Simulation summary

formula	system	functional	remark	result
freestanding (010)-oriented antipolar Pbca HfO₂ thin film with a thickness of 6 cation layers	orientation given for a 10.0 × 5.2 × 5.0 Å bulk cell, each surface carrying 2 adsorbed HF per 50 Å²	r²SCAN on r²SCAN+rVV10 geometries	not checked against measurements; the bare film is only metastable	mean HF uptake energy per molecule, relative to the adsorbate-free film (negative if downhill) -2.844 eV
amorphous Si₃N₄ surface terminated with 4.3 NH₂ and 4.3 NH per nm²	etch step (*N)2(*NH)Si(NH2) + HF(g) + NH3(g) → (*N)(*NH)SiF(NH2) + *NH + NH3(g) (HF breaking the Si-N back bond (to *N), with NH3 as the proton's relay), surface Si with pre-reaction bonds to N of 1.71, 1.71, 1.81 and 1.85 Å, of which the 1.81 Å one breaks, lateral cell area 1.16 nm²	r²SCAN+rVV10	this method missed its lab check on barriers; a lower path may exist; a proton is already shared or passed in the adsorbed state; its edge-sharing tetrahedra may be unusually reactive; one patch of a glass that a learned potential made; one site of one small amorphous model; the surface is metastable, as it has a lower form	Ea (from the adsorbed state) 2.03 eV
Re-for-Ru substitution in amorphous Ru₇₂B₂₈	averaged over the different sites	PBEsol on r²SCAN geometries	not checked against measurements; a learned potential made the glass	ΔE_sub, reference: bulk Re, bulk Ru -0.11 eV
silylated a-SiO₂ (OSiMe3: 2.1 nm⁻², OH: 2.1 nm⁻²)	etch step (*O)3Si(OSi(CH3)3) + HF(g) + HF(g) → (*O)2SiF(OSi(CH3)3) + *OH + HF(g) (HF breaking the Si-O back bond, with a second HF as the proton's relay), surface Si with pre-reaction bonds to O of 1.60, 1.60, 1.66 and 1.66 Å, of which the 1.66 Å one breaks, lateral cell area 1.45 nm²	HSE06-D3(BJ)//r²SCAN+rVV10	r2SCAN+rVV10 missed its lab check on barriers; one patch of a glass that a learned potential made; one site of one small amorphous model; the reference surface relaxed to a lower form	Ea (from the adsorbed state) 1.01 eV; saddle-point energy relative to the separated-reactant asymptote 0.10 eV; E(TS) − E(adsorbed products) 1.37 eV